When Hf4Se5S3 (Pm) is calculated with vdW-DF2, the G$_H$ is 15.65 GPa, the Young's modulus (Voigt–Reuss–Hill average) is 39.86 GPa and the Poisson's ratio (Voigt–Reuss–Hill average) is 0.274.
When orthorhombic SrCaZnP$_2$ (#36) is calculated with PET-OMat-S+D3(BJ) (machine-learned potential), the G$_H$ is 35.96 GPa, the Young's modulus (Voigt–Reuss–Hill average) is 88.27 GPa, the Poisson's ratio (Voigt–Reuss–Hill average) is 0.227, the v$_L$ (polycrystal) is 5.204 km/s, the v$_t$ (polycrystal) is 3.091 km/s and the elastic Debye temperature θ$_D$ is 360.9 K.
We ran MACE-MPA-0 (machine-learned potential) on Ba5Hf4Se13 (I4/mmm) and found that its G$_H$ is 24.31 GPa, its Young's modulus (Voigt–Reuss–Hill average) is 63.00 GPa, its C$_{11}$ is 99.39 GPa, its C$_{12}$ is 26.83 GPa, its C$_{13}$ is 29.80 GPa and its C$_{33}$ is 91.15 GPa.
We ran r2SCAN meta-GGA on trigonal Be$_3$Hg$_3$SeTe$_5$ (#156) and found that its G$_H$ is 20.75 GPa, its Young's modulus (Voigt–Reuss–Hill average) is 54.53 GPa, its C$_{11}$ is 71.58 GPa, its C$_{12}$ is 32.43 GPa, its C$_{13}$ is 31.12 GPa and its C$_{33}$ is 115.3 GPa.
We ran PET-OMat-S (machine-learned potential) on orthorhombic Zr$_2$CrHf$_2$Mn (#63) (lattice parameters set to Zr$_2$CrTi$_2$Mn values) and found that its G$_H$ is 37.58 GPa, its Young's modulus (Voigt–Reuss–Hill average) is 105.3 GPa, its Poisson's ratio (Voigt–Reuss–Hill average) is 0.401, its v$_L$ (polycrystal) is 4.600 km/s, its v$_t$ (polycrystal) is 1.873 km/s and its elastic Debye temperature θ$_D$ is 247.0 K.
We ran PET-OMat-S (machine-learned potential) on trigonal Y$_2$Co$_4$In$_3$ (#164) and found that its G$_H$ is 28.72 GPa, its Young's modulus (Voigt–Reuss–Hill average) is 78.02 GPa, its C$_{11}$ is 163.6 GPa, its C$_{12}$ is 72.31 GPa, its C$_{13}$ is 48.37 GPa and its C$_{33}$ is 161.8 GPa.
We ran r2SCAN meta-GGA on BaSrTe2 (P4/mmm) and found that its G$_H$ is 19.76 GPa, its Young's modulus (Voigt–Reuss–Hill average) is 49.31 GPa, its C$_{11}$ is 57.39 GPa, its C$_{12}$ is 30.04 GPa and its C$_{13}$ is 10.27 GPa.
We ran rev-vdW-DF2 on monoclinic KSbI$_4$ (#12) and found that its G$_H$ is 6.27 GPa, its Young's modulus (Voigt–Reuss–Hill average) is 15.98 GPa and its Poisson's ratio (Voigt–Reuss–Hill average) is 0.274.
When LiPS (P21/m) is calculated with vdW-DF2, the G$_H$ is 18.95 GPa, the Young's modulus (Voigt–Reuss–Hill average) is 47.34 GPa and the Poisson's ratio (Voigt–Reuss–Hill average) is 0.249.
We ran MACE-MPA-0 (machine-learned potential) on rhombohedral Al$_4$Si$_3$GeO$_{14}$ (#166) and found that its G$_H$ is 138.3 GPa, its Young's modulus (Voigt–Reuss–Hill average) is 348.0 GPa, its C$_{11}$ is 502.9 GPa, its C$_{12}$ is 228.7 GPa, its C$_{13}$ is 137.0 GPa and its C$_{33}$ is 281.2 GPa.
We ran r2SCAN meta-GGA on tetragonal Au$_5$NiAs (#123) (remark: doubtful) and found that its G$_H$ is 20.02 GPa, its Young's modulus (Voigt–Reuss–Hill average) is 57.07 GPa, its Poisson's ratio (Voigt–Reuss–Hill average) is 0.425, its v$_L$ (polycrystal) is 3.204 km/s, its v$_t$ (polycrystal) is 1.157 km/s and its elastic Debye temperature θ$_D$ is 150.0 K.
When monoclinic Ag$_4$PdCu$_3$ (#12) is calculated with SevenNet-0 (machine-learned potential), the G$_H$ is 24.87 GPa, the Young's modulus (Voigt–Reuss–Hill average) is 69.10 GPa, the Poisson's ratio (Voigt–Reuss–Hill average) is 0.389, the v$_L$ (polycrystal) is 3.756 km/s, the v$_t$ (polycrystal) is 1.599 km/s and the elastic Debye temperature θ$_D$ is 215.6 K.